1. Li4LaTe3 in R-3m, No. 166: PBE net magnetization 0.0 μ_B/atom
2. bismuth trichloride (BiCl3) in P6_3, No. 173: r2SCAN+rVV10 net magnetization 0.0 μ_B/atom
3. Au4TlIn4 in I422, No. 97: r2SCAN net magnetization 0.0 μ_B/atom
4. europium(II) sulfate (EuSO4) in I4_1/amd, No. 141: r2SCAN net magnetization 1.2 μ_B/atom
5. TiW2B4C in P6_3/mmc, No. 194: r2SCAN net magnetization 0.0 μ_B/atom
6. dinickel boride (Ni2B) in I4/mcm, No. 140: r2SCAN net magnetization 0.0 μ_B/atom
7. Ba2TaMoO6 in Fm-3m, No. 225: r2SCAN+U net magnetization 0.0 μ_B/atom
8. potassium hypochromate (K3CrO4) in I-42m, No. 121: r2SCAN+U (remark: the magnetic order is undecided) net magnetization 0.0 μ_B/atom
9. Li2SrP4O12 in C2: HSE06 net magnetization 0.0 μ_B/atom
10. Sr2ScO3Cl in P4/nmm, No. 129: r2SCAN net magnetization 0.0 μ_B/atom
11. ScNi2Al in Fm-3m, No. 225: r2SCAN net magnetization 0.0 μ_B/atom
12. TmNi2B2C in I4/mmm: PBE (remark: 4f moments left out) net magnetization 0.0 μ_B/atom
13. CsLiSnF6 in F-43m, No. 216: r2SCAN+rVV10 net magnetization 0.0 μ_B/atom
14. ReOs3Si3As in R3, No. 146: r2SCAN+rVV10 net magnetization 0.0 μ_B/atom
15. cesium orthovanadate (Cs3VO4) in I-42m, No. 121: PBE net magnetization 0.0 μ_B/atom
16. NaInAl2S4 in P4/mcc, No. 124: r2SCAN+rVV10 net magnetization 0.0 μ_B/atom